DFT results

crystal & symmetry & system & functional & remark & result \\
\hline
F3 O1 W1 & Cmcm, #63 & +0.8% biaxial strain in the (100) plane & r2SCAN+rVV10 & - & b 5.558 Å; unit-cell parameter c 5.542 Å; density ρ 6.831 g cm⁻³; average nearest-neighbor distance 1.899 Å; shortest center-to-vertex distance in the W coordination polyhedron 1.852 Å; maximum first-shell W–neighbour separation r_max 2.079 Å \\
gallium(I) chloride & Cmcm, #63 & - & rVV10 & doubtful & b 11.39 Å \\
F2 O2 Pd1 & P-1, #2 & - & r2SCAN+rVV10 & - & b 5.380 Å; unit-cell parameter c 5.634 Å; density ρ 4.785 g cm⁻³; average nearest-neighbor distance 1.704 Å \\
germanous chloride & P212121, #19 & - & rVV10 & - & b 6.625 Å; unit-cell parameter c 8.217 Å; density ρ 2.941 g cm⁻³ \\